First-principles data

LAK + Boltzmann transport with a constant mean free path gives B2 ScRu (Pm-3m) (r2SCAN structure) (remark: the same calculation in r2SCAN missed its lab check) an apparent carrier density 1/(e·abs(⟨RH⟩)) at 295 K of 7.07 ×10²² cm⁻³ and a Hall mobility μH at 295 K per nanometer of mean free path of 1.31 cm²/(V s).